Simulation summary

Formula, Symmetry, Functional, Result
KNbWO6, No. 46, r2SCAN, volume 16 Å³/atom
Ba2SrSbO6, No. 225, r2SCAN, computed Eg 0.0 eV
Sr8In2Sn, C2/m, r2SCAN, In-site Vzz -8.13 ×10²¹ V/m²; indium electric field gradient (EFG) asymmetry parameter 0.67; size of the In NMR quadrupolar coupling CQ 152 MHz; position of the highest-frequency peak in the indium NQR spectrum 24.4 MHz; Sn-site Vzz 6.52 ×10²¹ V/m²; tin electric field gradient (EFG) asymmetry parameter 0.79
Mn3Rh4Cu, Pmmm, r2SCAN, density of states at the Fermi level 1.02 per eV per atom